First-principles data

| compound | symmetry | case | method | remark | result | observed |
|---|---|---|---|---|---|---|
| C (carbon) | No. 166 | ultrathin sheet, 2-layer-thick film | rev-vdW-DF2 | - | cleaving energy 0.39 J/m² | - |
| SnO₂ (stannic oxide) | No. 152 | (0001) surface plane, film 10.4 angstroms in thickness | SevenNet-l3i5 (machine-learned potential) | - | surface energy per unit area 0.50 J/m² | - |
| HfGa | No. 187 | (112̄0) surface plane, film 6.2 angstroms in thickness | DFT-LDA | - | computed VBM–CBM gap 0.00 eV | - |
| WGeSi | No. 107 | - | DFT (PBEsol) | - | c33 456.8 GPa; c44 177.8 GPa | - |
| Ga3Al2As3Sb2 | I-4m2 | (100) surface, 4.2 Å film | DFT (PBE) | - | electron affinity (EA) 4.00 eV | - |
| GaAl3N2As2 | R3m | neutral Ga-on-As antisite (next to 4 Al), 32-atom cell | DFT (PBEsol) | - | average nearest-neighbor outward relaxation at the defect site 0.019 angstrom; maximum host-atom displacement 0.095 angstrom | - |
| In₂Al₃As₄Sb | No. 8 | neutral point defect Sbᵢ, 30-atom cell, chemical potentials of the pure elements | PET-OMat-S+D3(BJ) (machine-learned potential) | - | formation energy E_f 3.13 eV | - |
| FeRu₃ | - | (0001) slab, thickness ≈ 8 Å, Rh substituted for the outermost Fe | DFT (PBE) | doubtful | density of states within about 0.2 eV of the Fermi energy 1.137 states/eV per atom | - |
| Ni3Sn | Pmmn | (100) surface, 10.5 Å film | r2SCAN meta-GGA | - | vacuum work function 4.80 eV | - |
| BaZrAg₂Sb₄ | No. 99 | - | DFT-LDA | doubtful | density of states within about 0.4 eV of the Fermi energy 0.365 states/eV per atom | - |
| 2H-gallium(III) phosphide | - | (101̄0) surface plane, film 6.7 angstroms in thickness | PET-OMAD-S (machine-learned potential) | - | surface energy per unit area 0.74 J/m² | GaP (zinc-blende, F-43m): surface energy 1.9 J/m² ((110) face) |
| Sc₂Ge₄TaNbO₁₆ | No. 5 | - | r2SCAN meta-GGA | doubtful: it includes the strain energy of another functional's geometry | formation energy from the elements -2.61 eV atom⁻¹ | - |